First-principles data

RPBE//rev-vdW-DF2 predicts that the reaction Ru(dmbd)(CO)3* → Ru(CH3C(CH2)C(CH2)CH2)(CO)3* + H* on Ru(10-15) precovered with 1.2 dmbd per nm² (1.69 nm² cell, dmbd: 2,3-dimethylbutadiene) (remark: an adsorbed state may be short-lived) has an activation barrier relative to the adsorbed reactant of 1.14 eV.